{"formula": "H8Li3N4Na", "sg": "No. 82", "xc": "r²SCAN", "mean atoms-in-molecules (AIM) charge on Na [e]": 0.84, "mean atoms-in-molecules (AIM) charge on Li [e]": 0.88, "mean atoms-in-molecules (AIM) charge on N [e]": -1.47, "mean atoms-in-molecules (AIM) charge on H [e]": 0.30}
{"formula": "beta-B4CuO7", "xc": "r²SCAN", "mean atoms-in-molecules (AIM) charge on Cu [e]": 1.29, "mean atoms-in-molecules (AIM) charge on B [e]": 2.44, "mean atoms-in-molecules (AIM) charge on O [e]": -1.58}
{"formula": "C2Sc2V", "sg": "No. 15", "xc": "r²SCAN", "mean atoms-in-molecules (AIM) charge on Sc [e]": 1.51, "mean atoms-in-molecules (AIM) charge on V [e]": 1.04, "mean atoms-in-molecules (AIM) charge on C [e]": -2.03}
{"formula": "SrIn6Sn", "sg": "Cmmm", "xc": "r²SCAN", "mean atoms-in-molecules (AIM) charge on Sr [e]": 1.27, "mean atoms-in-molecules (AIM) charge on In [e]": -0.14, "mean atoms-in-molecules (AIM) charge on Sn [e]": -0.40}
{"formula": "AuBaScTe3", "sg": "No. 62", "xc": "r2SCAN+rVV10", "mean atoms-in-molecules (AIM) charge on Ba [e]": 1.39, "mean atoms-in-molecules (AIM) charge on Au [e]": -0.32, "mean atoms-in-molecules (AIM) charge on Sc [e]": 1.70, "mean atoms-in-molecules (AIM) charge on Te [e]": -0.92}
{"formula": "CsTiPSe5", "sg": "P-1", "xc": "r2SCAN+rVV10", "mean atoms-in-molecules (AIM) charge on Cs [e]": 0.80, "mean atoms-in-molecules (AIM) charge on Ti [e]": 1.72, "mean atoms-in-molecules (AIM) charge on P [e]": 0.51, "mean atoms-in-molecules (AIM) charge on Se [e]": -0.61}
{"formula": "In2S5Zn2", "sg": "No. 186", "xc": "r2SCAN+rVV10", "mean atoms-in-molecules (AIM) charge on Zn [e]": 0.96, "mean atoms-in-molecules (AIM) charge on In [e]": 1.37, "mean atoms-in-molecules (AIM) charge on S [e]": -0.93}
{"formula": "AlCoFe7Nb3", "sg": "No. 156", "xc": "r²SCAN", "mean atoms-in-molecules (AIM) charge on Nb [e]": 0.87, "mean atoms-in-molecules (AIM) charge on Fe [e]": -0.41, "mean atoms-in-molecules (AIM) charge on Co [e]": -0.71, "mean atoms-in-molecules (AIM) charge on Al [e]": 0.95}
{"formula": "Ag2LaZn4", "sg": "No. 139", "xc": "r²SCAN", "mean atoms-in-molecules (AIM) charge on La [e]": 1.39, "mean atoms-in-molecules (AIM) charge on Ag [e]": -0.34, "mean atoms-in-molecules (AIM) charge on Zn [e]": -0.18}
{"formula": "Ca5Al5Bi", "sg": "P-6m2", "xc": "r²SCAN", "mean atoms-in-molecules (AIM) charge on Ca [e]": 1.29, "mean atoms-in-molecules (AIM) charge on Al [e]": -0.88, "mean atoms-in-molecules (AIM) charge on Bi [e]": -2.06}
{"formula": "AgPt6Zn10", "sg": "No. 162", "xc": "r²SCAN", "mean atoms-in-molecules (AIM) charge on Pt [e]": -0.92, "mean atoms-in-molecules (AIM) charge on Ag [e]": 0.06, "mean atoms-in-molecules (AIM) charge on Zn [e]": 0.55}
{"formula": "MgMn2(PO4)2", "sg": "Amm2", "xc": "r2SCAN+U", "mean atoms-in-molecules (AIM) charge on Mg [e]": 1.78, "mean atoms-in-molecules (AIM) charge on Mn [e]": 1.60, "mean atoms-in-molecules (AIM) charge on P [e]": 3.86, "mean atoms-in-molecules (AIM) charge on O [e]": -1.59}
{"formula": "Ca2AgIn", "sg": "Pmma", "xc": "r²SCAN", "mean atoms-in-molecules (AIM) charge on Ca [e]": 1.32, "mean atoms-in-molecules (AIM) charge on Ag [e]": -1.35, "mean atoms-in-molecules (AIM) charge on In [e]": -1.29}
{"formula": "Rb3S4V", "sg": "No. 62", "xc": "r2SCAN+rVV10", "mean atoms-in-molecules (AIM) charge on Rb [e]": 0.82, "mean atoms-in-molecules (AIM) charge on V [e]": 1.62, "mean atoms-in-molecules (AIM) charge on S [e]": -1.02}
{"formula": "Se3Tl2Zr", "sg": "No. 11", "xc": "r2SCAN+rVV10", "mean atoms-in-molecules (AIM) charge on Tl [e]": 0.56, "mean atoms-in-molecules (AIM) charge on Zr [e]": 2.02, "mean atoms-in-molecules (AIM) charge on Se [e]": -1.05}
{"formula": "Mg3Pd12Sn", "sg": "No. 123", "xc": "r²SCAN", "mean atoms-in-molecules (AIM) charge on Mg [e]": 1.62, "mean atoms-in-molecules (AIM) charge on Pd [e]": -0.48, "mean atoms-in-molecules (AIM) charge on Sn [e]": 0.90}
{"formula": "Al2InSc5", "sg": "No. 140", "xc": "r²SCAN", "mean atoms-in-molecules (AIM) charge on Sc [e]": 1.30, "mean atoms-in-molecules (AIM) charge on In [e]": -2.49, "mean atoms-in-molecules (AIM) charge on Al [e]": -2.01}
{"formula": "Br6GeTl4", "sg": "No. 128", "xc": "r2SCAN+rVV10", "mean atoms-in-molecules (AIM) charge on Tl [e]": 0.67, "mean atoms-in-molecules (AIM) charge on Ge [e]": 0.97, "mean atoms-in-molecules (AIM) charge on Br [e]": -0.61}
{"formula": "TlPbSnBr6", "sg": "P-31c", "xc": "r2SCAN+rVV10", "mean atoms-in-molecules (AIM) charge on Tl [e]": 0.72, "mean atoms-in-molecules (AIM) charge on Pb [e]": 1.21, "mean atoms-in-molecules (AIM) charge on Sn [e]": 1.44, "mean atoms-in-molecules (AIM) charge on Br [e]": -0.56}
{"formula": "Y4Ru2Rh", "sg": "R-3m", "xc": "r²SCAN", "mean atoms-in-molecules (AIM) charge on Y [e]": 1.45, "mean atoms-in-molecules (AIM) charge on Ru [e]": -2.15, "mean atoms-in-molecules (AIM) charge on Rh [e]": -1.52}
{"formula": "U2PuO6", "sg": "Immm", "xc": "r2SCAN+U", "mean atoms-in-molecules (AIM) charge on U [e]": 2.65, "mean atoms-in-molecules (AIM) charge on Pu [e]": 2.47, "mean atoms-in-molecules (AIM) charge on O [e]": -1.30}
{"formula": "Ga2Mg3Sr2", "sg": "No. 12", "xc": "r²SCAN", "mean atoms-in-molecules (AIM) charge on Sr [e]": 1.26, "mean atoms-in-molecules (AIM) charge on Mg [e]": 0.93, "mean atoms-in-molecules (AIM) charge on Ga [e]": -2.65}
{"formula": "Ca3Cu4Mg7", "sg": "No. 12", "xc": "r²SCAN", "mean atoms-in-molecules (AIM) charge on Ca [e]": 1.33, "mean atoms-in-molecules (AIM) charge on Mg [e]": 1.04, "mean atoms-in-molecules (AIM) charge on Cu [e]": -2.82}
{"formula": "N2Se3Tb4", "sg": "No. 12", "xc": "r²SCAN", "mean atoms-in-molecules (AIM) charge on Tb [e]": 1.90, "mean atoms-in-molecules (AIM) charge on N [e]": -1.78, "mean atoms-in-molecules (AIM) charge on Se [e]": -1.35}